DFT results

Formula	Case	Method	Remark	Segregation energy from the film's middle (negative if favorable) [eV per Ge]
unsupported (-111) nanosheet comprising 6 cationic layers of m-ZrO2 (P21/c)	bare, doped with 1 Ge for Zr per 44 Å² cell, dopants in the second cation layer	r²SCAN+rVV10	this method missed its lab check	-0.045
freestanding (100)-oriented Hf0.5Zr0.5O2 thin film 6 cation layers thick, cut from the ferroelectric orthorhombic Pca2_1 phase	polar axis c, Hf and Zr in alternate planes, 1×2 cell, bare, doped with 1 Ge for Hf per 51 Å² cell, dopants in the second cation layer at the face with the lower vacuum level before doping	PBEsol on r²SCAN+rVV10 geometries	the same calculation in r2SCAN+rVV10 missed its lab check; includes the doped film's leaving its phase with the dopants in the middle	-0.030